Simulation summary

Calculations on BaCu2O4 (C2/m) (temperature: 300) with r2SCAN+U yield a κL along c at 300 K (r2SCAN+U, phonon BTE) of 2.97 W m⁻¹ K⁻¹.

With r2SCAN+U, we obtain for delafossite CuScO2 (R-3m) (temperature: 300) a κL along c at 300 K (r2SCAN+U, phonon BTE) of 32.29 W m⁻¹ K⁻¹.